We ran r²SCAN on the (100) surface of Pd2GeSi in P21 (14.8 Å film) and found that its N(E) within ~0.2 eV of EF is 0.348 states/eV per atom.
When C substituting for N in AlN in Fm-3m (3.7% C) is calculated with PBEsol, the cell length a is 4.054 Å, the mean dopant-site bond length (CN = 6) is 2.027 Å and the change in cell volume per atom is 0.636 %.